We ran DFT (r2SCAN) on BAs in F-43m, #216 (in tension along [221], other stresses relaxed) and found that its stiffness of the softest long-wavelength acoustic wave (at 15% tensile strain) is 29.6 GPa.

When the (Al_Si–B_Si) defect complex in β-Si3N4 (charge -1, spin 1/2, about Cs symmetry, nucleus: Al with 4 N at 1.82 to 1.90 Å, part of the defect, 1.9 Å from the atom with the most spin) is calculated with PBEsol on HSE06 geometries (remark: the isotropic part lacks core polarization), the isotropic ²⁷Al hyperfine coupling a is -20.1 MHz and the axial ²⁷Al hyperfine coupling b (A∥ = a + 2b) is -0.36 MHz.

When the mean spectrum of 8 random O atoms in a-In-Ga-O (cation ratio In:Ga = 1:1) (defect-free, quenched sample 6, 1 eV broadening, energy scale calibrated to ZnO's measured peak) is calculated with r2SCAN with a full core hole (remark: not checked against measurements; a learned potential made the glass), the peak cross-section of the O K-edge absorption (1st of 2 peaks) is 0.82 Mb and the peak cross-section of the O K-edge absorption (2nd of 2 peaks) is 0.94 Mb.

We ran r2SCAN with HSE06 band edges on the P_i defect in zircon (ZrSiO4) (with the pure elements as reservoirs) (remark: a lower state may be missing; an unsure finite-size correction; not checked against measurements) and found that its formation energy with Fermi level in mid gap is 5.33 eV and its most stable charge with Fermi level in mid gap is 3 e.

We ran hybrid DFT (HSE06) on Na on Mg's site next to interstitial H in MgO in Fm-3m (charge -1, spin 1/2, about C3v symmetry, nucleus: Mg with 6 O at 2.05 to 2.11 Å, 3.55 Å from the atom with the most spin, mean of 3 alike) (remark: this charge is never the stable one; the isotropic part lacks core polarization) and found that its isotropic ²⁵Mg hyperfine coupling a is -0.53 MHz and its axial ²⁵Mg hyperfine coupling b (A∥ = a + 2b) is -0.14 MHz.

When Pd in place of one Al atom in the top plane of the Al-terminated θ-CuAl2(001) surface (Pd relaxes off the site) is calculated with rev-vdW-DF2, the height of Pd above the clean surface's top atoms is -0.38 Å, the displacement of Pd from the lattice site is 0.86 Å, the distance from Pd to the nearest Al is 2.49 Å, the distance from Pd to the nearest Cu is 2.71 Å, the Bader charge of Pd is -1.65 e and the largest displacement of a host atom is 0.61 Å.

When the band of the Al-N stretch of NH2 bonded to Al (mixed with the rock of NH2 bonded to Al; motion of the slab's own bonds; 4 modes per cell) at the reacting site before the step N-H* + Hf(NEtMe)4 → N-Hf(NEtMe)3* + HNEtMe on NH2/H-terminated AlN(10-10) (one NH2 on each surface Al, one H on each surface N) (0.9 nm² cell) is calculated with DFT-PBEsol, the harmonic wavenumber (intensity-weighted mean) is 714 cm-1.

We ran DFT-PBEsol on the band of the O-H stretch of hydrogen-bonded OH bonded to Ga and In (one mode per cell) at the reacting site before the step O-SiH3* + H2O → O-SiH2(OH)* + H2 (earlier: SiH3(NiPr2) binds at O-H and loses NiPr2 as HNiPr2) on amorphous InGaZnO4 with 6.9 OH/nm² (1.2 nm² cell) (remark: such values missed their lab check in r2SCAN+rVV10; one small patch, and a learned potential made the glass) and found that its harmonic wavenumber is 3139 cm-1.

When the gas-phase ligand exchange Sc(Me-amd)Cp2 + SiH2Cl2 → ScCp2Cl + SiH2ClN(C(CH3)(NCH3))(CH3) (Me-amd: N,N'-dimethylacetamidinate) is calculated with ωB97M-V//ωB97X-D3(BJ) (remark: not checked against measurements), the transition-state enthalpy at 298 K (relative to the separated reactants, singlet path, step 1 of 2) is -6.1 kJ/mol.

We ran LAK on r2SCAN geometries on an O atom (bonded to 2 Ga and 1 Zn; 2.64 Å from the defect) at an O vacancy (charge 0; the missing O was bonded to 2 In and 1 Ga; nearest metals In at 1.6 Å, Ga at 1.7 Å, In at 2.2 Å, In at 3.1 Å and Zn at 3.5 Å) in amorphous phase of In-Ga-Zn-O with 3:1:1 cation stoichiometry (remark: such values missed their lab check; a learned potential made the glass) and found that its quadrupole coupling C_Q of ¹⁷O is 5.41 MHz.

When the reaction Si-H + H2 → Si-H + H2 of one molecule with one Si-H bond in hydrogenated amorphous silicon carbonitride (SiCN:H) with 21% H (modelled as Si46N32C26H28) (at one 1.47 Å bond picked for a low transition state, with the attacked Si bonded to 1 H, 2 N and 1 C, and the leaving H to 1 Si, with the molecule beside it, before it reacts) is calculated with r2SCAN+rVV10 (remark: the glass is a bond-switching model), the Bader charge of the attacked Si is 2.85 e, the Bader charge of the leaving H is -0.67 e, the Bader charge of the molecule's attacking H is -0.04 e and the Bader charge of the transferred H is 0.01 e.

When a Si vacancy near the interface of HfO2/SiO2 on Si0.75Ge0.25(001) strained to Si (3.1 Å into the Si0.75Ge0.25 from interface 1, the upper (001) face of Si0.75Ge0.25 against SiO2) is calculated with TASK (remark: one site in one model; the defect moves or rebonds away from this site; the same calculation in HSE06 missed its lab check), the transition level above valence band of Si0.75Ge0.25 (0/-2) is 0.24 eV.

We ran PBEsol on HSE06 geometries on Au on Ga's site in zinc-blende GaAs in F-43m (charge +1, spin 3/2, about C3v symmetry, nucleus: As with 4 Ga at 2.45 to 2.46 Å, 6.21 Å from the atom with the most spin, mean of 3 alike) (remark: the ground state is unsure; not a gapped ground state in this method; rough, as it's sensitive to the k-mesh) and found that its quadrupole coupling eQVzz/h of ⁷⁵As is 16.4 MHz.

We ran r2SCAN+rVV10 on a shorted capacitor of tetragonal (P4mm) PbZr0.5Ti0.5O3 (001) between Pd(001) electrodes (16 cation planes thick, ending in (Zr,Ti)O2 below and PbO above, ordered alloy, fcc Pd strained to fit the film, single domain) (remark: not checked against measurements; sensitive to the k-mesh; sensitive to spin; an interface reacted) and found that its difference between the polarities in the two interfaces' mean electron barrier (polarized up minus down) is 0.78 eV.

We ran ωB97X-D3(BJ) on the reactant complex of the gas-phase protolysis ScCl2I + HI → ScClI2 + HCl (singlet) and found that its H-Cl distance (bond that the reaction forms) is 4.17 Å and its H-Cl Mayer bond order (bond that the reaction forms) is 0.00.

We ran hybrid DFT (HSE06) on a missing aluminum atom near the interface of Al0.25Ga0.75N coherently grown on GaN(0001) (6.1 Å into the Al0.25Ga0.75N from interface 2, the N face, (000-1), of GaN against Al0.25Ga0.75N, at a site bonded to 4 N) (remark: one site in one model; this method missed its lab check) and found that its transition level above valence band of Al0.25Ga0.75N (-1/-2) is 2.01 eV and its transition level below conduction band of Al0.25Ga0.75N (-1/-2) is 1.70 eV.